1. Al on H on 2-plane GaP on Si(110): PBEsol log10 of the midgap density of states 13.52 per eV and cm², interfacial work of separation 0.282 J/m2